PdGaF6 (P-1), neutral F vacancy (site 3 of 3), 32-atom cell, from the pure elements by AM05 (remark: doubtful: it includes the strain energy of another functional's geometry) => formation energy 2.18 eV
Pb6SnS3Se4 (P1), neutral antisite sulfur on the lead sublattice (site 1 of 6), 28 atoms per supercell, pure elements as reference by PBEsol => formation energy 2.26 eV